{"formula": "gaseous CF3SF5", "case": "name: trifluoromethylsulfur pentafluoride", "xc": "ωB97M-V//ωB97X-D3(BJ)", "adiabatic electron affinity (EA_a) [eV]": 1.46}
{"formula": "gaseous NO2", "case": "name: nitrogen dioxide", "xc": "B2GP-PLYP-D3(BJ)//ωB97X-D3(BJ)", "adiabatic electron affinity (EA_a) [eV]": 2.13}
{"formula": "gaseous Fe(C2Me2)(CO)2", "case": "name: (2-butyne)dicarbonyliron", "xc": "ωB97M-V//ωB97X-D3(BJ)", "remark": "not checked against measurements; spin-contaminated", "adiabatic electron affinity (EA_a) [eV]": 1.30}
{"formula": "gaseous MeSO3H", "case": "name: methanesulfonic acid", "xc": "PBE0-D3(BJ)//ωB97X-D3(BJ)", "remark": "not checked against measurements", "adiabatic electron affinity (anion is a weakly bound complex of fragments) [eV]": -0.01, "anion vertical detachment energy (anion consists of loosely bound fragments) [eV]": 3.81}
{"formula": "gaseous BMe(OCH2CF3)", "case": "name: methyl(2,2,2-trifluoroethoxo)boron", "xc": "ωB97M-V//ωB97X-D3(BJ)", "remark": "not checked against measurements", "adiabatic electron affinity (EA_a) [eV]": 0.62}
{"formula": "gaseous PGMEA", "case": "name: 1-methoxy-2-propyl acetate", "xc": "PBE0-D3(BJ)//ωB97X-D3(BJ)", "remark": "not checked against measurements; the ion is at best metastable", "adiabatic electron affinity (anion is a weakly bound complex of fragments) [eV]": -0.10}
{"formula": "gaseous ZrCl2(StBu)", "case": "name: (tert-butanethiolato)dichlorozirconium", "xc": "ωB97M-V//ωB97X-D3(BJ)", "remark": "not checked against measurements; a ground state's spin is unsure", "electron affinity (adiabatic, anion rearranged) [eV]": 1.38}
{"formula": "gaseous Y(EtCp)", "case": "name: (ethylcyclopentadienyl)yttrium", "xc": "B2GP-PLYP-D3(BJ)//ωB97X-D3(BJ)", "remark": "not checked against measurements; a ground state's spin is unsure; spin-contaminated", "adiabatic electron affinity (EA_a) [eV]": 0.28}
{"formula": "gaseous SO2F", "case": "name: fluorodioxosulfur", "xc": "CCSD(T)//ωB97X-D3(BJ)", "adiabatic electron affinity (EA_a) [eV]": 3.88}
{"formula": "gaseous NbO(NH2)", "case": "name: amidooxoniobium", "xc": "B2GP-PLYP-D3(BJ)//ωB97X-D3(BJ)", "remark": "not checked against measurements; a ground state's spin is unsure", "adiabatic electron affinity (EA_a) [eV]": 0.90, "vertical detachment energy of the anion [eV]": 1.06}
{"formula": "gaseous W(CO)3(SMe2)", "case": "name: tricarbonyl(dimethyl sulfide)tungsten", "xc": "ωB97M-V//ωB97X-D3(BJ)", "remark": "not checked against measurements", "adiabatic electron affinity (EA_a) [eV]": 1.20}
{"formula": "gaseous GaMe2(NiPr2)", "case": "name: (diisopropylamido)dimethylgallium", "xc": "ωB97M-V//ωB97X-D3(BJ)", "remark": "not checked against measurements; the ion is at best metastable", "adiabatic electron affinity (EA_a) [eV]": -0.24, "vertical detachment energy of the anion [eV]": 0.59}
{"formula": "gaseous AlMe(OMe)2", "case": "name: dimethoxo(methyl)aluminium", "xc": "ωB97M-V//ωB97X-D3(BJ)", "remark": "not checked against measurements; the ion is at best metastable", "adiabatic electron affinity (EA_a) [eV]": -0.17, "vertical detachment energy of the anion [eV]": 0.78}
{"formula": "gaseous MoF(NH2)", "case": "name: amidofluoromolybdenum", "xc": "r²SCAN-D4//ωB97X-D3(BJ)", "remark": "not checked against measurements; a ground state's spin is unsure", "adiabatic electron affinity (EA_a) [eV]": 0.46, "vertical detachment energy of the anion [eV]": 0.50}
{"formula": "gaseous SiCpH3", "case": "name: (cyclopentadienyl)silane", "xc": "B2GP-PLYP-D3(BJ)//ωB97X-D3(BJ)", "remark": "not checked against measurements; the ion is at best metastable", "adiabatic electron affinity (EA_a) [eV]": -0.59, "vertical detachment energy of the anion [eV]": 1.44}
{"formula": "gaseous InCl(StBu)", "case": "name: (tert-butanethiolato)chloroindium", "xc": "ωB97M-V//ωB97X-D3(BJ)", "remark": "not checked against measurements", "adiabatic electron affinity (EA_a) [eV]": 2.84}
{"formula": "gaseous Nb(SH)2", "case": "name: bis(sulfanyl)niobium", "xc": "ωB97M-V//ωB97X-D3(BJ)", "remark": "not checked against measurements; a ground state's spin is unsure", "adiabatic electron affinity (EA_a) [eV]": 1.43, "vertical detachment energy of the anion [eV]": 1.80}
{"formula": "gaseous CHFCl2", "case": "name: dichlorofluoromethane", "xc": "PBE0-D3(BJ)//ωB97X-D3(BJ)", "remark": "not checked against measurements", "adiabatic electron affinity (anion is a weakly bound complex of fragments) [eV]": 0.77}
{"formula": "gaseous InMe(CH2SiMe3)", "case": "name: methyl(trimethylsilylmethyl)indium", "xc": "ωB97M-V//ωB97X-D3(BJ)", "remark": "not checked against measurements", "adiabatic electron affinity (EA_a) [eV]": 1.46}
{"formula": "gaseous CF2CFCF", "xc": "ωB97M-V//ωB97X-D3(BJ)", "remark": "not checked against measurements", "adiabatic electron affinity (EA_a) [eV]": 1.49}
{"formula": "gaseous SbI2", "case": "name: antimony diiodide", "xc": "CCSD(T)//ωB97X-D3(BJ)", "remark": "not checked against measurements; a ground state's spin is unsure", "adiabatic electron affinity (EA_a) [eV]": 2.12}
{"formula": "gaseous Ni(C2H4)", "case": "name: (ethylene)nickel", "xc": "ωB97M-V//ωB97X-D3(BJ)", "remark": "not checked against measurements; more diffuse functions might bind the anion more", "adiabatic electron affinity (EA_a) [eV]": 0.13, "vertical detachment energy of the anion [eV]": 0.11}
{"formula": "gaseous BH(OH2)", "case": "name: aquahydridoboron", "xc": "B2GP-PLYP-D3(BJ)//ωB97X-D3(BJ)", "remark": "not checked against measurements; a structure keeps a stray imaginary mode; the neutral has a lower form; more diffuse functions might bind the anion more", "adiabatic electron affinity (anion is a weakly bound complex of fragments) [eV]": 3.76}
{"formula": "gaseous CuCp(NH3)", "case": "name: ammine(cyclopentadienyl)copper", "xc": "B2GP-PLYP-D3(BJ)//ωB97X-D3(BJ)", "remark": "not checked against measurements; more diffuse functions might bind the anion more", "adiabatic electron affinity (EA_a) [eV]": 0.15, "vertical detachment energy of the anion [eV]": 0.16}